DFT-PBEsol gives chalcopyrite lithium indium disulfide a formation energy of -0.95 eV/atom.
DFT-r2SCAN predicts that Ag1 Al3 Co1 Ni1 (#139) (I4/mmm ordering, 80% unlike pairs) has a formation energy of -0.39 eV/atom.
MACE-MPA-0 (machine-learned potential) gives Ag1 Al1 Cu1 Pt1 (#47) a formation energy of -0.38 eV/atom.
DFT-PBEsol predicts that ordered CdS0.25Se0.75 (#123) has a formation energy of -0.48 eV/atom.
DFT (LDA) predicts that Ge1 Mg1 S3 (#62) (remark: doubtful: it includes the strain energy of another functional's geometry) has a formation energy of -0.70 eV/atom.
SevenNet-l3i5 (machine-learned potential) predicts that Ba2 La2 O5 (#14) has a formation energy of -3.02 eV/atom.
DFT-r2SCAN predicts that Co4 Ru1 Zr1 (#216) (remark: doubtful: it includes the strain energy of another functional's geometry) has a formation energy of -0.17 eV/atom.
DFT-r2SCAN predicts that In4 S1 Sb4 Zn1 (#160) has a formation energy of -0.28 eV/atom.
SOGGA11 gives Al1 Mo5 Nb6 (#71) a formation energy of -0.16 eV/atom.
DFT-PBEsol gives Ag1 Cu1 Hf1 Sn4 Zr1 (#25) a formation energy of -0.31 eV/atom.
optB88-vdW predicts that Ag2 Hg1 S1 Se3 Sn1 (#8) has a formation energy of -0.27 eV/atom.
DFT-PBEsol predicts that Ag3 As1 S1 Se3 (#8) has a formation energy of -0.04 eV/atom.